MoCl4(ads) → MoCl3(ads) + Cl(ads) on Mo(321) at an O precoverage of 10.8 nm⁻², slab cell with a surface area of 1.11 nm² by rev-vdW-DF2 (remark: the layer rearranges into a higher form than its reference, and a lower one may exist) → Mo-Cl bond length in the transition state (breaking bond) 3.03 angstrom, rigid-slab imaginary frequency at the first-order saddle point, given as a positive number 135 cm^-1, q_Bader(ads) at the TS -1.06 e, zero-point energy correction to the forward activation energy -0.02 eV